Calculated properties

Q: What does r²SCAN+rVV10 give for the point defect Sc_W (next to 1 S) in W₃NbS₄Te₄ (space group Pm) (substituted fraction x = 1/6)?
A: The a is 5.956 Å, the lattice constant b is 3.370 Å, the c is 13.65 Å, the average distance from the dopant site to its nearest neighbor is 2.423 Å and the ΔV_atom/V_atom is 1.632 %.

Task: estimate the PBEsol result for the (100) face of La-Ru-Ir-Ga compound LaRuIrGa₂ (space group I-4m2) (8.7 Å thick layer).
Answer: vacuum work function 4.21 eV

Q: What does PBEsol give for the (0001) face of Au-Cu-Ga compound Au₃Cu₃Ga (space group P6₃/m) (11.2 Å thick layer)?
A: The surface energy per unit area is 1.09 J/m^2.

Q: What does r2SCAN give for a neutral Sb vacancy (10-fold site) in Au3In4Sb2 (space group P3m1) (36-atom cell, from the pure elements) (remark: doubtful)?
A: The ΔE_f is 0.12 eV.

Q: What does r²SCAN-L give for AsP₅ (space group Cm) (remark: doubtful: it includes the strain energy of another functional's geometry)?
A: The heat of formation is 0.03 eV per atom.

Q: What does vdW-DF3-opt1 give for the (110) face of Mg-Ta-Ir compound MgTaIr₂ (space group P4/mmm) (8.5 Å thick layer) (remark: doubtful: it includes the strain energy of another functional's geometry)?
A: The surface energy per unit area is 2.39 J/m^2.

Q: What does HSE06 give for the (11-20) face of Pt-Ag compound Pt₃Ag (space group R-3m) (6.9 Å thick layer) (remark: doubtful: it includes the strain energy of another functional's geometry)?
A: The surface energy per unit area is 1.68 J/m^2.

Task: estimate the PBEsol result for SnLa₈Sb₃Te₄ (space group R-3m).
Answer: density of states N(E) averaged over approximately E_F ± 0.4 eV 0.429 states/eV per atom

Q: What does PBEsol give for MgHf4N5 (space group I4/m)?
A: The cell volume per atom is 11.2 Å3/atom.

Task: estimate the HSE06 result for the Hf-Pd compound HfPd₃ (space group R-3m).
Answer: calculated E_gap 0.00 eV

Q: What does PBEsol give for the (0001) face of Pd-Ag compound Pd₃Ag (space group P6₃/mmc) (9.1 Å thick layer)?
A: The density of states N(E) averaged over approximately E_F ± 0.2 eV is 1.291 states/eV per atom.

Task: estimate the PBEsol+DMFT result for Ti2W2C3 (space group C2/m).
Answer: largest long-lived d-shell local moment in the paramagnetic state 0.000 μ_B, largest instantaneous d-electron local moment 1.528 μ_B and quasiparticle mass enhancement 1/Z 1.027

Q: What does rMS-RPBEl give for a film, in (110) orientation, of Hf-Pt-Ni-In compound HfPtNiIn (approx. thickness 9 Å, Sn instead of the outermost In)?
A: The density of states N(E) averaged over approximately E_F ± 0.2 eV is 0.645 states/eV per atom.

Task: estimate the r²SCAN+rVV10 result for the point defect Au_Ta in trirutile-type nickel tantalate (substituted fraction x = 1/8).
Answer: total spin moment per cell 8 μ_B and max. atomic spin moment m_s 1.692 μ_B

Task: estimate the r2SCAN result for the point defect Al_Pt (site 1 of 2) in Ru-Rh-Pt compound RuRh₇Pt₄ (space group P-3m1) (with 6.25% aluminum).
Answer: density of states N(E) averaged over approximately E_F ± 0.4 eV 1.306 states/eV per atom

Q: What does r2SCAN give for the point defect Sn_Sb in Ba₃Sb₂P (space group P-62m) (with 12.5% tin)?
A: The total spin moment per cell is 1 μ_B and the max. atomic spin moment m_s is 0.225 μ_B.

Q: What does optB88-vdW give for the (10-10) face of Zr-Ir-Rh-Zn compound Zr₃IrRh₂Zn₃ (space group P-62m) (18.8 Å thick layer)?
A: The density of states N(E) averaged over approximately E_F ± 0.2 eV is 0.745 states/eV per atom.

Q: What does HSE06 give for the (110) face of Mg-Sc-Zn compound Mg₄ScZn₅ (space group P4/mmm) (9.2 Å thick layer)?
A: The calculated E_gap is 0.00 eV.

Task: estimate the r²SCAN+D3(BJ) result for the neutral point defect Va_Se (site 2 of 5) in niobium selenide Nb₂Se₉ (space group C2/c) (simulation box of 44 atoms).
Answer: mean radial displacement of the defect's first coordination shell (positive outward) -0.102 Å and maximum change in position of a host atom 0.611 Å

Q: What does optB88-vdW give for the neutral point defect Va_Hf (site 2 of 2) in calcium hafnium sulfide CaHf₄S₈ (space group R-3m) (simulation box of 26 atoms)?
A: The density of states N(E) averaged over approximately E_F ± 0.4 eV is 0.362 states/eV per atom.

Q: What does WC give for the point defect Ru_Al in B2 rhodium aluminide (space group Pm-3m) (with 12.5% ruthenium) (remark: doubtful)?
A: The total spin moment per cell is 1.105 μ_B.

Q: What does r²SCAN+D3(BJ) give for the (110) face of barium strontium sulfide BaSr₃S₄ (space group P4/mmm) (6.1 Å thick layer)?
A: The surface energy per unit area is 0.51 J/m^2.

Task: estimate the r2SCAN result for the neutral point defect Va_In (site 2 of 3) in In₃NAsSb (space group Cm) (36 atoms per supercell, pure elements as reference).
Answer: ΔE_f 2.07 eV

Task: estimate the PBEsol result for Ca3YAu4 (space group Im-3m).
Answer: density of states N(E) averaged over approximately E_F ± 0.4 eV 0.624 states/eV per atom

Task: estimate the HSE06 result for the (101) surface of Cd2GeSe4 (space group I-42m) (21.0 Å film).
Answer: average nearest-neighbor distance 2.436 Å, film thickness (nucleus to nucleus) 20.00 Å and shortest interatomic contact 2.309 Å

Task: estimate the mBEEF result for S substituting for O (4-fold site) in CaIrO3 (space group Cmcm) (1 in 18).
Answer: density of states N(E) averaged over approximately E_F ± 0.4 eV 0.500 states/eV per atom

Task: estimate the optB88-vdW result for the (110) face of Ta-Cu-Al compound TaCu₂Al (space group P4/mmm) (10.1 Å thick layer).
Answer: vacuum work function 4.32 eV

Q: What does r2SCAN give for the point defect B_N in scandium aluminum nitride Sc₃AlN₂ (space group P6₃/mmc) (substituted fraction x = 1/16)?
A: The density of states N(E) averaged over approximately E_F ± 0.4 eV is 0.351 states/eV per atom.

Task: estimate the HLE17 result for the point defect Mn_B in wurtzite boron phosphide (substituted fraction x = 1/36) (remark: doubtful: the moment doesn't fit the electron count, so bands are partly filled on this k-mesh).
Answer: total spin moment per cell 4.11 μ_B and max. atomic spin moment m_s 3.672 μ_B

Q: What does PET-MAD-S 1.6 (machine-learned potential) give for the (010) face of indium titanium fluoride InTiF₅ (space group Imm2) (4.5 Å thick layer)?
A: The surface energy per unit area is 0.19 J/m^2.

Task: estimate the PBEsol result for Cr2Cu2SbS6 (space group C2/m).
Answer: net spin moment 0.45 μB per atom

Q: What does HSEsol give for the (100) surface of La3Al2Sn2 (space group Immm) (11.0 Å film)?
A: The density of states N(E) averaged over approximately E_F ± 0.2 eV is 0.757 states/eV per atom.